crystal	system	theory	remark	result
amorphous HfO2 with 6.7 OH per nm²	reaction [C2H2N3]* + Hf(NMe2)4 → NMe2* + [C2H2N3]Hf(NMe2)3* (Hf(NMe2)4 = tetrakis(dimethylamido)hafnium) at a full inhibitor layer of 1,2,4-triazole (bound by triazole + OH* → C2H2N3* + H2O; 4.2 per nm²), 1.19 nm² cell	r²SCAN+rVV10	an unconfirmed saddle; one patch of a glass that a learned potential made	smallest of 4 reacting Hf–N interatomic distances at the saddle point 2.32 Å; reacting Hf-N distance at the transition state, longest of 4 4.42 Å
clean tungsten (110) surface	reaction Hf(NMe2)4 → Hf(NMe2)3* + NMe2* (Hf(NMe2)4 = tetrakis(dimethylamido)hafnium) at a full inhibitor layer of HCOOH (bound by HCOOH → CHO2* + ½ H2; 7.4 per nm²), less one molecule per cell,, 1.48 nm² supercell	r²SCAN+rVV10	the inhibitors move aside, over an unknown barrier	d$_{TS}$(Hf–N), reacting atoms 2.29 Å; d$_{TS}$(N–W), reacting atoms 3.42 Å
clean ruthenium (0001) surface	reaction HfCp(NMe2)3 → Hf(C5H5)(NMe2)2* + NMe2* (HfCp(NMe2)3 = (cyclopentadienyl)tris(dimethylamido)hafnium) at a full inhibitor layer of methanethiol (bound by MeSH → CH3S* + ½ H2; 6.3 per nm²), less one molecule per cell,, 1.57 nm² supercell	r²SCAN+rVV10	the inhibitors move aside, over an unknown barrier	d$_{TS}$(Hf–N), reacting atoms 3.09 Å; d$_{TS}$(N–Ru), reacting atoms 2.08 Å
amorphous Si$_3$N$_4$ with 4.3 NH$_2$ and 4.3 NH per 100 Å² of surface	reaction N-H* + HfCl4 → N-HfCl3* + HCl at a full inhibitor layer of 1,2-ethanedithiol (bound by ethanedithiol + NH2* → C2H5S2* + NH3; 3.4 per nm²), less one molecule per cell,, 1.16 nm² supercell	r²SCAN+rVV10	an unconfirmed saddle; one patch of a glass that a learned potential made; the reference layer relaxed to a lower form; the slab has a lower form	d$_{TS}$(Hf–N), reacting atoms 2.15 Å; TS N···H distance, shorter reacting contact 1.93 Å; longer of the two N-H distances involved in the reaction at the transition state 4.77 Å; d$_{TS}$(Hf–Cl), reacting atoms 3.88 Å; d$_{TS}$(H–Cl), reacting atoms 1.34 Å
clean copper (111) surface	reaction Hf(NMe2)4 → Hf(NMe2)3* + NMe2* (Hf(NMe2)4 = tetrakis(dimethylamido)hafnium) at a full inhibitor layer of butyl(dimethylamino)dimethylsilane (bound by SiMe2(nBu)(NMe2) → SiC8H20N* + ½ H2; 1.3 per nm²), 1.48 nm² supercell	r²SCAN+rVV10	an unconfirmed saddle; the inhibitors move aside, over an unknown barrier	d$_{TS}$(Hf–N), reacting atoms 2.89 Å; d$_{TS}$(Hf–Cu), reacting atoms 2.87 Å; d$_{TS}$(N–Cu), reacting atoms 2.04 Å